First-principles data

crystal, space group, system, theory, result
SeTe3W2, P3m1, "substitutional Sb on the Te site (site 2 of 3), 1-in-12 replacement", rev-vdW-DF2, ΔE_sub 1.1 eV
MnFeTe2, P-3m1, -, MACE-MPA-0 (machine-learned potential), lowest zone-center optical phonon frequency (negative if imaginary) 97.10 cm⁻¹